* adsorbate-free Mo(110), C atom (in C4H10Al; bonded to 2 H, C and Al, and to Mo of the surface) of reacted AlEt3 (split into C4H10Al (on Mo) and C2H5 (on Mo)), coverage 0.89 per nm²: PBEsol ΔSCF on r2SCAN+rVV10 geometries (remark: not checked against measurements; other products may be lower) core-level C 1s binding-energy shift (relative to C bonded to 2 H, C and Al in gaseous AlEt3, after adding the adsorbate-free surface's work function) -0.99 eV
* gas-phase reaction Ga(tBu)Cl2 → GaHCl2 + Me2C=CH2: r2SCAN-D4//PBE0-D3(BJ) (remark: the same calculation in ωB97M-V missed its lab check) ΔH^‡(298 K), single step 184.5 kJ/mol
* β-gallium(III) oxide, selenium at the oxygen position (SeO), in its lowest form at each charge: r²SCAN (remark: not checked against measurements) V_rel (q = 0) 15.5 Å^3, dE_f/dε for biaxial strain in the (001) plane, tension positive, q = 0 -169 meV/%, slope of defect formation energy vs. axial tensile strain, uniaxial stress in the [100] direction, q = 0 -20 meV/%
* amorphous InGaZnO4 of low density (4.75 g/cm³), O atom (neighbours Ga at 1.82 Å (which has 4 O), Zn at 1.95 Å (4 O), In at 2.08 Å (5 O); 3.28 Å from the defect) at an O vacancy (charge +1; the missing O was bonded to 2 In, 1 Ga and 1 Zn; nearest metals Ga at 2.1 Å, In at 2.1 Å, Zn at 2.6 Å, In at 2.6 Å and Zn at 3.5 Å): LAK on r2SCAN geometries (remark: a learned potential made the glass; this form is never the stable one in HSE06) spin-up minus spin-down s-electron count in the atomic PAW sphere 0.006 electrons, α minus β p-electron population in the atom's PAW sphere 0.039 electrons
* substitutional Al on the Cu site in amorphous Cu50Zr50, mean over sites: RPBE on r2SCAN geometries (remark: not checked against measurements; a learned potential made the glass) energy of substitution with Al and Cu chemical potentials taken from the bulk elements -0.44 eV
* missing silicon atom on the L12 Ni3Si(110) surface terminated by a mixed nickel–silicon layer, ideal cut, lowest-energy termination: GGA-PBEsol (remark: the same calculation in r2SCAN missed its lab check on pure metals' adatoms; a lower path may exist) hopping barrier along [001] 1.81 eV, diffusion activation energy Q = E_f + E_m along [001], stoichiometric crystal at 300 °C 2.81 eV
* m-ZrO2(-111) hydroxylated with 4.5 bridging OH nm⁻², reaction O-H* + HfCl4 → O-HfCl3* + HCl at a full inhibitor layer of bis(dimethylamino)dimethylsilane (bound by SiMe2(NMe2)2 + H* → SiC4H12N* + C2H7N; 2.3 per nm²), 1.33 nm² cell, gas at 10 Pa: transition-state theory on r2SCAN+rVV10 (remark: not checked against measurements; a higher saddle may lie on the way; from a constrained structure, not a true saddle; other bonds change too; the reference layer relaxed to a lower form; the true top may be higher; with estimated vibrations) log10(net TOF / s⁻¹) at 150 °C, without competing reactions -27.5, log10(net TOF / s⁻¹) at 250 °C, without competing reactions -22.4, log10(net TOF / s⁻¹) at 350 °C, without competing reactions -18.8
* SiN:H (amorphous, H content 20 at.%, model Si44N62H26), reaction Si-N + NH3 → Si-NH2 + H-N of one molecule with one Si-N bond, mean over 3 typical bonds: r2SCAN+rVV10 (remark: barely checked against measurements; the glass is a bond-switching model; probably about 0.2 eV too low, to judge by coupled cluster on molecules; at some sites the attacked bond doesn't fully break) energy of the activated complex relative to the free gas and the bare glass 3.35 eV, activation energy relative to the molecule's lowest-energy state next to the bond 3.18 eV
* gas-phase dissociative ionization e⁻ + SiMe3(NH2) → SiMe2(NH2) + CH3⁺ + 2 e⁻: r2SCAN-D4//ωB97X-D3(BJ) (remark: not checked against measurements) thermodynamic threshold (T = 0 K) 13.71 eV
* magnesia (Fm-3m), in shear on (001) along [110], other stresses relaxed: RPBE true shear stress at a shear strain of 1.4% 1.93 GPa, true shear stress at a shear strain of 3.5% 4.80 GPa, true shear stress at a shear strain of 7% 9.39 GPa, true shear stress at a shear strain of 10.5% 13.5 GPa, true shear stress at a shear strain of 14% 16.9 GPa, true shear stress at a shear strain of 17.5% 19.4 GPa
* one fluorine atom introduced into the amorphous Ti42Si8N50 structure, mean over cells, no tunneling: PBEsol + harmonic transition-state theory on rescaled r2SCAN geometries and vibrations (remark: not checked against measurements; a most stable site has a host atom moved to another place, and a lower one may have been missed; mostly host atoms move at a saddle, so the prefactor is poor; for H in metallic glasses such barriers are mostly above the measured ones; a learned potential made the glass; may be off by several orders of magnitude) log10 diff. coeff. (m²/s) at 25 °C -49.9, log10 diff. coeff. (m²/s) at 100 °C -41.3, log10 diff. coeff. (m²/s) at 400 °C -26.0
* IrF3 on the Al/Ir-terminated (110) surface of IrAl: detailed balance with unit sticking on RPBE//rev-vdW-DF2 (remark: the same calculation in rev-vdW-DF2 missed its lab check on binding energies) base-10 logarithm of the desorption rate constant in s⁻¹ at 200 °C -25.8, base-10 logarithm of the desorption rate constant in s⁻¹ at 300 °C -18.0, base-10 logarithm of the desorption rate constant in s⁻¹ at 400 °C -12.6
* the reaction AlCl* → Al* + Cl* on Al-terminated Al3Ti(110): harmonic transition-state theory on r2SCAN+rVV10//rev-vdW-DF2 (remark: the same calculation in rev-vdW-DF2 missed its lab check on barriers) base-10 logarithm of the forward reaction rate constant in s⁻¹ at 200 °C 3.6, base-10 logarithm of the forward reaction rate constant in s⁻¹ at 300 °C 5.2, base-10 logarithm of the forward reaction rate constant in s⁻¹ at 400 °C 6.3, 300 °C reverse rate constant per site at unit coverages, log10(k/s⁻¹) 8.4, log10 of the probability of reaction per surface impingement from the gas at 300 °C 0.0
* rhodium metal (Fm-3m), in tension along [210], other stresses relaxed: r²SCAN min. phonon freq. (8.8% tensile strain, small-supercell q-points, excl. Γ acoustic modes, imaginary if < 0) 1.42 THz
* O-vacancy defect near the Hf0.5Zr0.5O2(100) (orthorhombic)/Al2O3 (amorphous) interface, 0.0 Å into the amorphous Al2O3 from interface 1, total charge +1, reaction: H in the O vacancy → the vacancy + H on a nearby anion: r²SCAN (remark: one path at one site in one model; the products have a lower arrangement; only H's modes are counted; not checked against measurements) ΔE_ZPE‡ (forward, H) -0.069 eV, change in forward barrier height due to zero-point energy, deuterated -0.049 eV, ΔE_ZPE,rev (H) -0.128 eV, ΔZPE of the reverse barrier with deuterium -0.090 eV, zero-point energy correction to the reaction energy, with hydrogen 0.059 eV, ΔZPE of reaction for D 0.041 eV
* one Al atom on free-standing pristine graphene, where it lands: r2SCAN+rVV10 (remark: this method missed its lab check) vertical distance from the sheet midplane 2.08 angstrom
* Ta–O bond cleavage in TaO(OH)2-OTaO(OH)2 (a cluster model of Ta2O5) by H2PO4⁻ in aqueous solution, 3 further explicit waters, etchant at 1 mol/L, a path on which the metal first binds the new group: LC-ωPBE-D3(BJ)/SMD//B3LYP-D4 (remark: this method missed its lab check; in ωB97M-V/SMD it lies below a neighboring minimum, so is no barrier from that side; includes the metal's uptake of water; the metal may hold too few waters; forms with a further bridge, which can be much lower, were left out) G(TS3, Ta-O breaking) − ΣG(isolated reactants) at 25 °C -47.5 kJ/mol
* the aqueous cleavage of the Ge-Sn bond of GeF3-SnH3 (a cluster model of GeSn) by HF2⁻, 3 further explicit waters, etchant at 1 mol/L, associative path: ωB97M-V/SMD//B3LYP-D4 (remark: this method missed its lab check) G(reactant complex) − G(separated reactants) at 25 °C 22.4 kJ/mol, Gibbs energy of activation for TS1 measured from the separated reactants (Ge-F formation and H transfer, 25 °C) 23.0 kJ/mol, Gibbs energy change from the separated reactants to the first intermediate (adduct) at 25 °C 3.5 kJ/mol, relative Gibbs energy of TS2 (Ge-F formation and H transfer, 25 °C, separated reactants = 0) 25.5 kJ/mol, Gibbs free energy change from the separated reactants to the second intermediate, an adduct, at 25 °C 20.6 kJ/mol, G(TS3, Ge-Sn breaking) − ΣG(isolated reactants) at 25 °C 114.9 kJ/mol
* zinc-blende Si0.5Ge0.5 (F-43m), nickel at the silicon position (NiSi), an ordered alloy, net spin 1 μB at charge -1 and 2 μB at charge -2: HSE06 + one-dimensional multiphonon theory (remark: the spin is unsure; from an extrapolated curve; other routes probably dominate; such values missed their lab check badly, and real capture can be far faster) direct non-radiative multiphonon capture cross-section for holes at 300 K, defect initially in charge state -2 3e-22 cm², direct non-radiative multiphonon capture cross-section for holes at 450 K, defect initially in charge state -2 1.4e-19 cm², C_p (300 K, direct multiphonon capture, defect charge q = -2 before capture) 5.1e-15 cm³/s, local Arrhenius activation energy of the cross-section for capturing a hole at charge -2, near 300 K 0.45 eV
* Ge(100)-(2×1) with one OH and one H per dimer, all OH on the same side of the dimer row, reaction O-H* + SiMe3(NMe2) → O-SiMe3* + HNMe2 (first ligand exchange), 1.28 nm² cell: r2SCAN+rVV10 (remark: this method missed its lab check on barriers) activation energy from the adsorbed state 0.68 eV, apparent activation energy (TS relative to the separated reactants) -0.16 eV, reverse barrier from the adsorbed products 1.12 eV, energetic span of the reaction path, desorption included (largest rise from any state to a later one) 0.68 eV
* D022 Al3Hf(112) with a flat, clean surface, primitive surface cell: PBEsol + Boltzmann transport (remark: the same calculation in r2SCAN missed its lab check on pure metals) diffuse scattering fraction 1 - p (0 for specular scattering) 0.712, Δρ·d per surface, thick-film limit, averaged over current directions 18.83 μΩ cm nm, dρ/d(1/t) per surface in the thick-film limit, J ∥ [11-1] 20.13 μΩ cm nm, dρ/d(1/t) per surface in the thick-film limit, J ∥ [1-10] 17.52 μΩ cm nm, 1 - p, unrelaxed (0 for a specular surface) 0.697, dρ/d(1/t) per surface in the thick-film limit for specularity parameter p = 0 26.44 μΩ cm nm
* SiCl4 on Pt(111) with one fcc-hollow O per four surface Pt atoms in a (2×2) arrangement, coverage 0.94 per nm², intact: r2SCAN+rVV10 (remark: partly dissociated, with a bond stretched by over 18%; at best metastable, as a reacted form is lower in r2SCAN+rVV10; a bond of the surface opens) shortest Si_ads–Pt_surf bond distance 2.51 angstrom, shortest Cl_ads–Pt_surf bond distance 2.37 angstrom, shortest Si_ads–O_surf bond distance 1.73 angstrom, largest adsorption-induced change in Si-Cl bond length 0.380 angstrom
* the aqueous cleavage of the Ti-N bond of Ti(OOH)(OH)2-NHTi(OH)3 (a cluster model of titanium nitride in peroxide) by acid hydrolysis with H3O⁺, 3 further explicit waters, etchant at 1 mol/L, hydrolysis: ωB97M-V/SMD//B3LYP-D4 (remark: this method missed its lab check; the metal has fewer neighbors than in many solids, so may react far more easily than its film; the metal may hold too few waters; ωB97M-V's barriers on metals are below measured ones; forms with a further bridge, which can be much lower, were left out) gas-phase electronic contribution to the activation free energy at 25 °C 22.6 kJ/mol, implicit solvation term in ΔG‡ (25 °C) 17.6 kJ/mol, ΔZPE term of the free-energy barrier ΔG‡ at 25 °C -6.2 kJ/mol, thermal enthalpy contribution to the Gibbs free energy of activation at 25 °C -2.9 kJ/mol, entropic barrier −TΔS‡ at 25 °C 6.8 kJ/mol
* wurtzite AlN with Mg on 8.33% of the cation sites and Ti on 8.33% of the cation sites, stress-free, one quasi-random Al40Mg4Ti4N48 cell: GGA-PBEsol (remark: the same calculation in r2SCAN+rVV10 missed its lab check) squared thickness-mode coupling factor k_t² 11.1 %
* gas-phase dissociative ionization e⁻ + PH(iPr) → P(iPr)⁺ (rearranged) + H + 2 e⁻: CCSD(T)//ωB97X-D3(BJ) (remark: not checked against measurements) thermodynamic threshold (T = 0 K) 11.25 eV
* GaN(10-10), with one NH2 on each top Ga and one H on each top N, band of the bend of NH bonded to three Ga (12 modes per cell), 1.0 nm² cell: r2SCAN+rVV10 intensity-weighted harmonic frequency ΣI_iω_i/ΣI_i 1001 1/cm, harmonic wavenumber with deuterium substituted for hydrogen 749 1/cm
* N replacing O, with added F, close to the interface of the a-SiO2/a-InGaZnO4 heterostructure, model no. 2, 3.5 Å into the amorphous InGaZnO4 from interface 1: r²SCAN (remark: one site in one model; includes a wider rearrangement of the stack; not checked against measurements) binding energy (positive if bound) relative to interstitial F 7.0 Å into the amorphous InGaZnO4, Fermi level at the CBM of amorphous InGaZnO4 -0.21 eV
* tetragonal hafnia, lithium interstitial defect (Li_i): HSE (remark: this charge state isn't settled) d_min(Li–O), q = -1 1.79 angstrom
* α-SnO (P4/nmm), Mn on Sn's site, in the growth that favours it most, with chemical potentials relative to the elements of -1.19 eV for Mn and 0 eV for Sn: r2SCAN+rVV10 with HSE06 band edges (remark: an unsure finite-size correction; the defect may not keep this charge in a larger cell; not checked against measurements) E_form at the VBM (q = -1) 1.73 eV
* zinc(II) oxide (P6_3mc), selenium on an oxygen site at an I2-type (0001) stacking fault, charge 0: PBEsol on r2SCAN geometries (remark: not checked against measurements) E_seg at the site nearest the fault plane, negative for binding -0.099 eV
* F_O in amorphous In-Ga-Zn-O (In:Ga:Zn = 1:4:1), at an O site originally bonded to Ga at 1.83 Å, Ga at 1.87 Å, Ga at 1.97 Å: HSE06 (relaxed in HSE06) (remark: a learned potential made the glass; not checked against measurements; one site in one model) reaction energy for filling the oxygen vacancy with ½F2 (charge state 0 → +1, Fermi level at the CBM, negative if favorable) -4.26 eV, reaction energy for filling the oxygen vacancy with ½F2 (charge state +2 → +1, Fermi level at the CBM, negative if favorable) -5.02 eV
* 4H-silicon carbide, complex formed by a carbon self-interstitial and antisite carbon on the silicon sublattice (C_i–C_Si), 4H polytype, charge +1, Cs symmetry, local vibrational mode: the 3rd highest of 7: r²SCAN ν_harm 1066 1/cm, harmonic LVM frequency ω of the doubly ¹³C-labeled defect (both ¹²C replaced) 1043 1/cm